MgAl2 in I4_1/amd
functional: DFT-r2SCAN
a-axis resistivity at 300 K: 5.5 μΩ cm
ρc(300 K): 6.5 μΩ cm

NiIr8 in I4/mmm
functional: PBEsol + SOC
a-axis resistivity at 300 K: 19 μΩ cm
ρc(300 K): 18 μΩ cm

ZrRhSi in Pnma
functional: DFT-r2SCAN
a-axis resistivity at 300 K: 100 μΩ cm
resistivity ρb at T = 300 K: 70 μΩ cm
ρc(300 K): 62 μΩ cm

SmAuSb2 in P4/nmm
functional: DFT-r2SCAN
a-axis resistivity at 300 K: 20 μΩ cm
ρc(300 K): 92 μΩ cm

orthorhombic Ni2Si
functional: DFT-r2SCAN
a-axis resistivity at 300 K: 18 μΩ cm
resistivity ρb at T = 300 K: 17 μΩ cm
ρc(300 K): 20 μΩ cm
lab value: resistivity 25 μΩ cm (orthorhombic, approximate)

ThRh2 in P6_3/mmc
functional: DFT-r2SCAN
a-axis resistivity at 300 K: 43 μΩ cm
ρc(300 K): 74 μΩ cm

HfZr5 in P6/mmm
functional: DFT-r2SCAN
a-axis resistivity at 300 K: 39 μΩ cm
ρc(300 K): 36 μΩ cm

NiGe2 in Cmce
functional: DFT-r2SCAN
a-axis resistivity at 300 K: 32 μΩ cm
resistivity ρb at T = 300 K: 14 μΩ cm
ρc(300 K): 14 μΩ cm

TaIrGa in P-62m
functional: PBEsol + SOC
a-axis resistivity at 300 K: 77 μΩ cm
ρc(300 K): 35 μΩ cm

ε-NiIn in P6/mmm
functional: DFT-r2SCAN
a-axis resistivity at 300 K: 25 μΩ cm
ρc(300 K): 3.5 μΩ cm

hcp Zn
functional: DFT-r2SCAN
a-axis resistivity at 300 K: 6.1 μΩ cm
ρc(300 K): 6.8 μΩ cm
lab value: resistivity 5.9 μΩ cm (hexagonal, single crystal, in the basal plane, 298 K), resistivity 6.06 μΩ cm (hcp, single crystal, along c, 293 K)

ErNi4As2 in P42/mnm
functional: DFT-r2SCAN
a-axis resistivity at 300 K: 55 μΩ cm
ρc(300 K): 24 μΩ cm

NiAs-type NiBi in P63/mmc
functional: DFT-r2SCAN
a-axis resistivity at 300 K: 9.3 μΩ cm
ρc(300 K): 13 μΩ cm

Y2HfN3 in Immm
functional: DFT-r2SCAN
a-axis resistivity at 300 K: 16 μΩ cm
resistivity ρb at T = 300 K: 16 μΩ cm
ρc(300 K): 16 μΩ cm

YAl2Ge2 in P-3m1
functional: DFT-r2SCAN
a-axis resistivity at 300 K: 13 μΩ cm
ρc(300 K): 120 μΩ cm

Zr5Si3N in P63/mcm
functional: DFT-r2SCAN
a-axis resistivity at 300 K: 110 μΩ cm
ρc(300 K): 44 μΩ cm